Cl3CrLi (Cc) by r²SCAN+U => net magnetic moment μ 0.80 μ_B/atom
Hf4Ir5Os2Si6 (I4/mmm) by r2SCAN meta-GGA => net magnetic moment μ 0.00 μ_B/atom
S4TaTl3 (Pmn2_1) by DFT (PBE) => net magnetic moment μ 0.00 μ_B/atom
HfSSe (P3m1) by r²SCAN+D4 => net magnetic moment μ 0.00 μ_B/atom